| crystal | system | method | remark | result |
|---|---|---|---|---|
| vacuum-separated Hf$_{0.5}$Zr$_{0.5}$O$_{2}$ (011) slab containing 5 cation planes and constructed from the non-centrosymmetric orthorhombic structure (space group Pca2_1) | polar axis c, Hf and Zr in alternate planes, bare | r2SCAN+rVV10 | not checked against measurements; it may have no barrier to the lower form; only metastable | average cation Bader charge in cation layer 1 (counted from the positive polar surface) 2.58 e; average cation Bader charge in cation layer 2 (counted from the positive polar surface) 2.66 e; average cation Bader charge in cation layer 3 (counted from the positive polar surface) 2.65 e; average cation Bader charge in cation layer 4 (counted from the positive polar surface) 2.66 e; average cation Bader charge in cation layer 5 (counted from the positive polar surface) 2.61 e |
| vacuum-separated ZrO$_{2}$ (011) slab containing 8 cation planes and constructed from the non-centrosymmetric orthorhombic structure (space group Pca2_1) | polar axis c, with 4 H2O taken up on each face per 38 Å² cell | r2SCAN+rVV10 | not checked against measurements | average cation Bader charge in cation layer 1 (counted from the positive polar surface) 2.68 e; average cation Bader charge in cation layer 2 (counted from the positive polar surface) 2.69 e; average cation Bader charge in cation layer 3 (counted from the positive polar surface) 2.68 e; average cation Bader charge in cation layer 4 (counted from the positive polar surface) 2.68 e; average cation Bader charge in cation layer 5 (counted from the positive polar surface) 2.68 e; average cation Bader charge in cation layer 6 (counted from the positive polar surface) 2.68 e |
| vacuum-separated HfO$_{2}$ (110) slab containing 8 cation planes and constructed from the non-centrosymmetric orthorhombic structure (space group Pca2_1) | polar axis c, at +1.5% biaxial strain, bare | r2SCAN+rVV10 | not checked against measurements | average cation Bader charge in cation layer 1 from the surface (averaged over both surfaces) 2.58 e; average cation Bader charge in cation layer 2 from the surface (averaged over both surfaces) 2.66 e; average cation Bader charge in cation layer 3 from the surface (averaged over both surfaces) 2.66 e; average cation Bader charge in cation layer 4 from the surface (averaged over both surfaces) 2.67 e |